Simulation summary

Calculations on a peroxide defect formed by hole self-trapping (charge state +2) in low-density a-InGaZnO4 (5.24 g/cm³) (on atoms within a few Å of an O site at the top of the valence band, originally bonded to Ga at 1.88 Å, Zn at 1.90 Å, In at 2.06 Å, Fermi level at the conduction band minimum, against the perfect film) with DFT-HSE06 (remark: a learned potential made the glass; not checked against measurements, and a related check on crystals missed; one site in one model) yield a defect formation energy E^f[X^q] for q = +2 of 3.16 eV.
Calculations on the Ru(0001)/S/Ru(0001) sandwich (hcp Ru, 12.3 S atoms per nm²) (stack order bottom → top, close-packed rows ∥) with LAK + Landauer transport (remark: the same calculation in r2SCAN missed its lab check on sharp joins of pure metals; an idealized interface) yield a RA product of 0.897 fΩ m², a mean electron reflection probability of 60.5 % and a specific Landauer conductance (per unit area) of 0.6746 ×10¹⁵ S/m².
Calculations on the adsorbed product of the step O-Hf(NMe2)3* → O-Hf(NMe2)(NMeCH2)* + HNMe2 (earlier: Hf(NMe2)4 binds at O-H and loses NMe2 as HNMe2) on hydroxylated monoclinic HfO2(-111), with 2.3 terminal OH and 2.3 bridging OH per nm² (coverage 0.76 per nm²) with r2SCAN on r2SCAN+rVV10 geometries (remark: the product may have lower forms) yield a vacuum level with the adsorbate relative to that of the adsorbate-free surface of -0.50 eV.
Calculations on tricarbonyl(trimethylenemethane)ruthenium adsorbed on amorphous SiO2 with 4.1 F per nm² (1.45 nm² cell, gas at 10 Pa) with transition-state theory on ωB97M-V//r2SCAN+rVV10 (remark: not checked against measurements; one patch of a glass that a learned potential made; the slab has a lower form) yield a log10(θ) at adsorption-desorption equilibrium for the intact molecule, 250 °C, reactions ignored of -7.1.